{"formula": "TiMoHf2O8", "sg": "No. 6", "xc": "PBEsol", "remark": "not the ground state", "mean distance from the Mo site to its 7 nearest neighbours [Å]": 2.089}